PtSn4S8Se2 in P3m1, #156 by GW (G0W0 from HSE06) => calculated band gap 1.3 eV